Experimentally, SnS2 (P-3m1) has a smallest direct gap of 2.88 eV (CdI2 type, single crystal, forbidden direct transitions, optical absorption). 2H-stannic sulfide [P-3m1, trigonal] was studied in hybrid DFT (HSE06), where its calculated least direct gap equals 2.71 eV.
a (211)-oriented cubic Ba4Pb3Ti4Nb4O24 surface [P-43m, cubic] was studied in DFT (r2SCAN), where its surface energy equals 1.11 J/m2.
Within strained cells' stresses (r²SCAN+rVV10), monoclinic PbGeS2 [P2_1/c, monoclinic] (temperature: 600, bands: hse06, carriers: electrons, doping: 19) is found to have a longitudinal modulus, as AMSET was given it of 64 GPa.
Po3Se4 [P2/c] was studied in r²SCAN+rVV10, where its magnetic moment equals 0.00 μB/atom.